Calculated properties

1/6[11-2](111) slip in GaAs in No. 216 (glide set, 3% compressive strain normal to the slip plane, including the work done against the constant normal stress) was studied in r2SCAN, where its Burgers vector magnitude of the slip equals 2.314 Å. Within r2SCAN, glide by [001] on the (100) slip plane of NiAl in No. 221 is found to have a Burgers vector magnitude of the slip of 2.864 Å. 1/2[1-11](110) slip in RhAl in No. 221 (ε∥ = −2% (biaxial, in-plane, tension positive)) was studied in r2SCAN, where its Burgers vector magnitude of the slip equals 2.528 Å. Within r2SCAN, 1/6[11-2](111) slip in InP in No. 216 (cut through the narrowly spaced double layer, i.e. the glide set) is found to have a Burgers vector magnitude of the slip of 2.412 Å. 1/6[11-2](111) slip in BAs in No. 216 (glide set, 2% biaxial compressive strain in the slip plane) was studied in r2SCAN, where its Burgers vector magnitude of the slip equals 1.914 Å. Within r2SCAN, 1/6[11-2](111) slip in ZnS in No. 216 (glide-set plane, stretched 3% along the slip-plane normal, with the work term of that constant normal stress included in the energy) is found to have a Burgers vector magnitude of the slip of 2.201 Å. Slip by 1/6[11-2] on (111) in Ag in Fm-3m (under 3% tensile strain along the plane's normal, counting the work against that constant stress) was studied in r2SCAN, where its Burgers vector magnitude of the slip equals 1.676 Å. Glide by [100] on the (011) slip plane of WSi2 in No. 139 (interplanar spacing at the slip plane 0.96 Å, 3% compressive strain normal to the slip plane, work against the constant normal stress included) was studied in r2SCAN, where its Burgers vector magnitude of the slip equals 3.211 Å.